Computed values

Crystal & Space group & Method & Orbital moment of the most magnetic element [μB] \\
\hline
AuNi & P4/nmm, tetragonal & DFT (LDA) & 0.043 \\